DFT results

Crystal; Symmetry; Functional; Result
Ba2GeSe4; P21/m; r²SCAN + SOC; Seebeck coefficient S of the undoped material at 900 K along the principal axis of lowest conductivity 2 μV/K
Au2Pd5Mg2; C2/m, No. 12; r2SCAN; "size of the Au NMR quadrupolar coupling CQ 110 MHz; highest Au NQR frequency 55.5 MHz"